Simulation summary

Formula; Symmetry; Case; Method; Result; experimental value
Ag; No. 225; -; r2SCAN meta-GGA; "near-Fermi-level density of states (DOS, window half-width ≈ 0.2 eV) 0.258 states/eV per atom; mean Fermi velocity ⟨vF⟩ 14.71 10⁵ m/s; arithmetic mean of the Voigt and Reuss shear moduli 30.07 GPa; Young's modulus (Voigt–Reuss–Hill average) 82.33 GPa; elastic stiffness coefficient c11 125.9 GPa; elastic stiffness coefficient c12 94.07 GPa"; shear modulus = 28.6 GPa, Young's modulus = 82.7 GPa (isotropic), C11 = 120 GPa (fcc, single crystal, 298 K), C12 = 93.4 GPa (A1, single crystal, 298 K, adiabatic)
Hf2Si3C3Sn2; No. 160; -; rVV10; near-Fermi-level density of states (DOS, window half-width ≈ 0.2 eV) 0.323 states/eV per atom; -
TaVW2; Pmmm; on the lattice of TaTiW2; r2SCAN meta-GGA; "near-Fermi-level density of states (DOS, window half-width ≈ 0.2 eV) 0.943 states/eV per atom; mean Fermi velocity ⟨vF⟩ 4.816 10⁵ m/s"; -
SnBi2S6; R3; -; DFT-LDA; near-Fermi-level density of states (DOS, window half-width ≈ 0.2 eV) 0.466 states/eV per atom; -